DFT results

alpha-Al2O3 (R-3c), C on Al's site next to N on O's site, charge -2 | r²SCAN | QTAIM charge of a single Al atom 2.2 Å away from the defect centre 2.50 e | QTAIM charge of a single Al atom 2.3 Å away from the defect centre 2.50 e | QTAIM charge of a single Al atom 2.4 Å away from the defect centre 2.50 e | QTAIM charge of a single O atom 2.5 Å away from the defect centre -1.62 e | O Bader charge averaged over 2 atoms located 2.6 Å from the center of the defect -1.60 e | q_Bader(O) for one atom 2.7 Å from the defect center (lower of 2 distinct values at this distance) -1.68 e
clean RuAl(110), surface Al atom (bonded to 6 Ru and 4 Al, and to Ru of the adsorbate; level with the adsorbate-free surface's top heavy atom; one of 2 alike) beside reacted (benzene)(1,3-cyclohexadiene)ruthenium (split into C12H13Ru (on Al and Ru) and H (on Ru)), surface concentration Γ = 1.00 nm⁻² | r2SCAN on r2SCAN+rVV10 geometries (remark: other products may be lower) | initial-state Bader charge of Al (no core hole) 1.88 e | Bader charge on Al in the core-hole state, including the charge of the hole 0.44 e | highest minus lowest initial-state Al 2p3/2 core-level shift (CLS) among like atoms 0.23 eV
AlN, vacancy–H defect pair (v_N–H_i), net charge -2 e | r²SCAN (remark: the vacancy's electrons may be shared out unevenly) | Al Bader charge averaged over 2 atoms located 1.4 Å from the center of the defect 2.25 e | Al Bader charge averaged over 2 atoms located 2.5 Å from the center of the defect 1.15 e | QTAIM charge of a single N atom 2.5 Å away from the defect centre -2.39 e | N Bader charge averaged over 3 atoms located 2.6 Å from the center of the defect -2.40 e | QTAIM charge of a single Al atom 2.6 Å away from the defect centre 2.39 e | QTAIM charge of a single Al atom 2.7 Å away from the defect centre 2.40 e
clean (111) surface of aluminum, surface Al atom (bonded to 9 Al, and to Cl of the adsorbate; 0.1 Å above the adsorbate-free surface's top heavy atom; one of 2 alike) beside intact adsorbed BCl3, surface concentration Γ = 0.91 nm⁻² | r2SCAN on r2SCAN+rVV10 geometries | initial-state Bader charge of Al (no core hole) 0.39 e | Bader charge on Al in the core-hole state, including the charge of the hole -0.87 e
clean NiAl(110), surface Al atom (bonded to 6 Ni and 2 Al, and to N of the adsorbate; 0.2 Å above the adsorbate-free surface's top heavy atom) beside intact adsorbed aniline, surface concentration Γ = 1.08 nm⁻² | r2SCAN on r2SCAN+rVV10 geometries | initial-state Bader charge of Al (no core hole) 1.72 e | Bader charge on Al in the core-hole state, including the charge of the hole 0.26 e